1. Nb12MoO33 (P1): r2SCAN shifted to the HSE06 gap index of refraction at 7° to the a-axis for a wavelength of 589 nm 2.25, n (λ = 589 nm, E at 21° to b) 2.27, refractive index (589 nm, 13° from c) 2.32
2. monoclinic BaFe2Nb2O24P6 (P2_1/c): r2SCAN+U computed band-gap energy 2.87 eV
3. DyTeI (Pmmn): r2SCAN+rVV10 atomic volume 37.7 Å³ per atom
4. trigonal Ba6ClI2N3 (P-3m1): r2SCAN+rVV10 mean Ba Bader volume 27.9 Å^3, mean N Bader volume 22.1 Å^3, mean I Bader volume 45.8 Å^3, mean Cl Bader volume 33.6 Å^3
5. LaZn2Al2 (P4/nmm): r2SCAN meta-GGA small-sphere absorption in water over the 400–700 nm range 12 μm²/μm³, small-sphere absorption in water over the 700–1350 nm range 5.0 μm²/μm³
6. monoclinic C6H8O6 (P2_1): r2SCAN+rVV10 shifted to the HSE06 gap index of refraction at 16° to the a-axis for a wavelength of 589 nm 1.59, refractive index (589 nm, 19° from c) 1.64, index of refraction for b-polarized light (589 nm) 1.65
7. Gd3CmZr4O14 (R-3m): r2SCAN meta-GGA computed band gap including spin-orbit coupling 2.45 eV
8. Y2AlTe (Cmcm): r2SCAN+rVV10 Drude plasma frequency 2.72 eV, Fermi-surface rms average of vF 3.50 ×10⁵ m/s, λ × ρ0 25.6 ×10⁻¹⁶ Ω m², lowest Drude plasma frequency 2.21 eV, ωp,max 3.41 eV, best-axis ρλ 17.0 ×10⁻¹⁶ Ω m²
9. Mg3In (Pmmm): r2SCAN meta-GGA atomic volume 22.6 Å³ per atom
10. Bi6TaO12 (R-3): r2SCAN meta-GGA unscreened Drude plasma energy 1.47 eV, smallest principal value of unscreened ħω_p 0.94 eV, αs (opaque sample) 82 %, T_vis of a 10 nm film 88 %, average interband contribution to Im(ε) in the 800–2500 nm range 1.9
11. tetragonal Bi2BrDyO4 (P4/mmm): HSE06 hybrid DFT (remark: 4f levels left out) computed band-gap energy 2.30 eV
12. tetragonal AuBiMg4 (P4/mmm): r2SCAN meta-GGA per-atom electron population of the occupied Au(5d) states 9.8, mean energy of the filled gold 5d states measured from the Fermi level -5.12 eV, per-atom electron population of the occupied Bi(6s) states 1.9, mean energy of the filled bismuth 6s states measured from the Fermi level -11.31 eV, per-atom electron population of the occupied Bi(6p) states 4.9, mean energy of the filled bismuth 6p states measured from the Fermi level -2.72 eV
13. tetragonal AuInSn (P4_2/mmc): r2SCAN meta-GGA DOS at the Fermi level (SOC included) 0.36 per eV per atom
14. MgTcF6 (P-31c): r2SCAN meta-GGA magnetic moment per atom 0.00 μB per atom
15. trigonal Br6Cs2NaRh (P-3m1): HSE06 hybrid DFT computed band-gap energy 2.95 eV
16. orthorhombic B10NiY2 (Pbam): r2SCAN meta-GGA (remark: metallic, and in good metals electrons carry most of the heat) bulk/shear modulus ratio 1.52, longitudinal wave speed cL 8.95 km/s, shear wave velocity 5.30 km/s, average sound speed v_avg 5.87 km/s, Debye temperature TD 818 K, κ_min 2.4 W/(m·K)